| Crystal | System | Method | Remark | C_Q(¹⁷O) [MHz] |
|---|---|---|---|---|
| amorphous InGaZnO4 with a low mass density of 5.24 g cm⁻³ | O atom (bonded to 1 In, 2 Ga and 1 Zn at 1.90 to 2.28 Å), quenched structure 2, no defects | HSE06 on r2SCAN geometries | such values missed their lab check; a learned potential made the glass | 4.90 |